HSE06 gives the (001) surface of Ca2RhF8 [C2/m] (4.2 Å film) a maximum local spin moment of 0.670 Bohr magnetons.

r2SCAN predicts that the neutral Va_Rh defect (site 1 of 2) in Rh6VW [P-6m2] (24-atom cell) has a mean radial displacement of the defect's first coordination shell (positive outward) of -0.036 Å and a largest host-atom relaxation distance of 0.054 Å.